Calculations on rhombohedral Sn4As3 (space group R-3m, rhombohedral) with r²SCAN yield a lattice constant a of 4.110 Å and a lattice constant c of 36.42 Å. In the lab, it shows a = 4.09, c = 36.06 Å (laitakarite type). Calculations on the (001) facet of tetragonal TiGeO4 (space group P-42_1m, tetragonal) (17.6 Å film) with PBE yield a computed smallest direct gap of 1.567 eV. With PBEsol, we obtain for a bismuth substitutional on titanium (BiTi) in tetragonal zirconium titanate (space group I-4m2, tetragonal) (1 in 5) a net spin moment of the cell of 1 μB and a largest spin moment on one atom of 0.180 μB. With r²SCAN, we obtain for a neutral missing tellurium atom (VTe) (next to 2 Hg and 4 Pb) in orthorhombic HgPb3SeTe3 (space group Amm2, orthorhombic) (32-atom cell, from the pure elements) a formation energy of 1.7 eV.